DFT results

According to r2SCAN+rVV10, the reaction GeCl2(g) → GeCl2* (addition to dangling bonds; the Ge atom bridges the two sites) at two neighbouring rebonded atoms at a step's foot (bare Si and bare Si) on otherwise hydrogen-terminated Si(001) 2x1 surface with rebonded SB-type steps (surface cell area 4.73 nm²) (remark: not checked against measurements; one of the step's bonds has already formed) has an energy of adsorption before reaction, with negative values for bound states of -2.56 eV.
According to r2SCAN+rVV10, the etch step (*O)2SiF2 + CHF3(g) → (*O)SiF3 + *OCHF2 (CHF3 breaking the Si-O back bond) on (0001) face of alpha-quartz SiO2 bearing 9.7 fluorine atoms per square nanometer (1.44 nm² supercell) (remark: not checked against measurements) has an energy change on adsorption of the intact reactant (negative if bound) of -0.24 eV, a product energy relative to the separated reactants of 1.05 eV and a ΔEr for the best of the sites examined (separated reactants to product) of 0.61 eV.